Task: estimate the RPBE result for N on the O site in Cu2 O2 Sr1 in I41/amd (25% N substitution).
Answer: net spin moment of the cell 0.982 μB and largest spin moment on one atom 0.331 μB

Q: What does GGA-PBEsol give for a neutral native P interstitial in F3 H6 P3 Y2 in P321 (42-atom simulation cell)?
A: The net spin moment of the cell is 1 μB and the largest spin moment on one atom is 0.181 μB.

Task: estimate the revPBE+D3(BJ) result for a neutral Si vacancy in SiO2 in Ima2 (36-atom cell) (remark: doubtful: the moment doesn't fit the electron count, so bands are partly filled on this k-mesh).
Answer: net spin moment of the cell 2.986 μB and largest spin moment on one atom 0.714 μB

Q: What does mBJ give for a neutral Si vacancy in SnSi4C5 in I-4 (30-atom cell)?
A: The net spin moment of the cell is 2 μB and the largest spin moment on one atom is 0.412 μB.

Q: What does HSE give for a neutral F interstitial in Ge2SbAlTe5 in P3m1 (36-atom cell) (remark: doubtful)?
A: The net spin moment of the cell is 0.494 μB and the largest spin moment on one atom is 0.047 μB.

Q: What does GGA-PBEsol give for Ta on the W site in a sheet of Mo1 O6 W1 (1 in every 4 substituted) (remark: doubtful)?
A: The net spin moment of the cell is 0.476 μB and the largest spin moment on one atom is 0.153 μB.

Task: estimate the r2SCAN+D3(BJ) result for Pb on the Li site in K1 Li1 Te1 in P4/nmm (+1.5% biaxial strain in the (001) plane, 1/8 doping).
Answer: net spin moment of the cell 1 μB and largest spin moment on one atom 0.228 μB

Task: estimate the rSCAN result for F on the O site (site 5 of 8) in Mo1 Nb1 O8 V1 in Cm (6.25% F substitution).
Answer: net spin moment of the cell 1 μB and largest spin moment on one atom 0.876 μB